First-principles data

Formula	Symmetry	Theory	Atomic volume [A^3/atom]
Be2Sn2As3P	No. 5	r2SCAN+rVV10	21.4
DyNiGa5	No. 123	r2SCAN	17.1
CoCu	No. 156	r2SCAN	11.1
Ga2GeSe	P-4m2	r2SCAN+rVV10	23.5
BaMoSiO6	No. 70	HSE06	15.3
Ga24Ge5SiO48	P2/m	r2SCANh	10.7
Ni2Si3	No. 194	r2SCAN	12.8
PdPt6Cu	No. 225	r2SCAN	14.8